Calculated properties

1. La3AgGeS7 [P63], (0001)-plane biaxial strain: +2%: HSE06@PBE calculated smallest direct gap 3.540 eV [observed: unstrained La3AgGeS7 (hexagonal, P63): band gap 2.5 eV]
2. CuP2SbSe6 [C2]: r²SCAN+rVV10 calculated smallest direct gap 1.162 eV
3. Ga2AlP2Sb [P3m1]: r²SCAN calculated smallest direct gap 0.252 eV
4. CdGa2S4 [Fd-3m], using the CdAl2S4 cell parameters: PBEsol calculated smallest direct gap 1.792 eV [observed: unstrained CdGa2S4 (thiogallate, I-4): smallest direct gap 3.25 eV (300 K, forbidden transition, optical)]